formula  space group  system  method  work of adhesion to Al(111) by r2SCAN [J/m²]  wetting ratio with Al(111) by r2SCAN  energy of the interface with Al(111) by r2SCAN [J/m²]
Zr4N3  C2/m  partner: Al(111)  r2SCAN  2.24  1.19  0.76